DFT results

Calculations on SbSO [I4/mmm] (+2% [110] uniaxial strain, lateral dimensions fixed) with HISS yield an E_strain of 4.842 meV atom⁻¹ and a uniaxial stress (+ tensile, − compressive) of 4.434 GPa.
Calculations on VIrCo [P63/mmc] (ε_biax = -0.75% in the (0001) plane) with MACE-MPA-0 (machine-learned potential) yield an E_strain of 2.425 meV atom⁻¹ and a mean in-plane stress σ_∥ (positive = tensile) of -4.193 GPa.
With BLYP, we obtain for ZrO2 [Pca21] (+3.6% shear strain between [001] and [010]) an E_strain of 3.531 meV atom⁻¹ and a τ of 2.587 GPa.
With vdW-DF2, we obtain for tin diselenide (SnSe2) [I-42d] (uniaxial strain ∥ [110]: -3%) (remark: doubtful: it relaxed to a cell whose proportions differ from the given one's by over 8%) an E_strain of 1.319 meV atom⁻¹ and a uniaxial stress (+ tensile, − compressive) of -0.434 GPa.
Calculations on manganese aluminum (MnAl) [Pm-3m] (ε_biax = -1% in the (111) plane) with LDA (remark: doubtful) yield an E_strain of 3.008 meV atom⁻¹.
With r2SCAN, we obtain for Zr2Pt2GaSb [I-42d] (+2.4% [110] uniaxial strain, lateral dimensions fixed) an E_strain of 8.565 meV atom⁻¹ and a uniaxial stress (+ tensile, − compressive) of 5.391 GPa.
With r2SCAN, we obtain for BeHg2Zn2Se5 [I-4m2] (+2.4% [100] uniaxial strain, lateral dimensions fixed) an E_strain of 4.072 meV atom⁻¹ and a uniaxial stress (+ tensile, − compressive) of 2.222 GPa.
With r²SCAN+D3(BJ)-ATM, we obtain for stibnite-type bismuth sulfide (uniaxial strain ∥ [001]: -1.6%) an E_strain of 1.144 meV atom⁻¹ and a uniaxial stress (+ tensile, − compressive) of -0.920 GPa.
With r2SCAN, we obtain for wurtzite BeS [P63mc] (+1.5% biaxial strain in the (11-20) plane) an E_strain of 4.325 meV atom⁻¹ and a mean in-plane stress σ_∥ (positive = tensile) of 3.244 GPa.
Calculations on Mg2Pb3S5 [R-3m] (uniaxial strain ∥ [1-100]: -1%) with r²SCAN+rVV10 yield an E_strain of 0.511 meV atom⁻¹ and a uniaxial stress (+ tensile, − compressive) of -0.723 GPa.
Calculations on CsOsF6 [R-3] (+3% uniaxial strain along [1-100], other dimensions held) with PET-OMat-S (machine-learned potential) yield an E_strain of 2.928 meV atom⁻¹ and a uniaxial stress (+ tensile, − compressive) of 0.510 GPa.
Calculations on cesium hexafluoroaurate (CsAuF6) [R-3m] (ε_biax = -1% in the (0001) plane) with PBEsol+D3(BJ) yield an E_strain of 1.233 meV atom⁻¹ and a mean in-plane stress σ_∥ (positive = tensile) of -0.501 GPa.
Calculations on gallium nitride (GaN) (+3% biaxial strain parallel to (10-10), zero out-of-plane strain) with r2SCAN yield an E_strain of 28.51 meV atom⁻¹ and a mean in-plane stress σ_∥ (positive = tensile) of 12.56 GPa.
With PBEsol, we obtain for magnesium telluride (MgTe) [Fm-3m] (ε_biax = +3% in the (111) plane) an E_strain of 13.68 meV atom⁻¹ and a mean in-plane stress σ_∥ (positive = tensile) of 2.730 GPa.
Calculations on rutile germanium dioxide [P42/mnm] (+2% [110] uniaxial strain, lateral dimensions fixed) with PET-OMat-S (machine-learned potential) yield an E_strain of 4.690 meV atom⁻¹ and a uniaxial stress (+ tensile, − compressive) of 7.392 GPa.
With SevenNet-0 (machine-learned potential), we obtain for rutile iridium oxide (uniaxial strain ∥ [100]: +1%) an E_strain of 0.280 meV atom⁻¹ and a uniaxial stress (+ tensile, − compressive) of 0.817 GPa.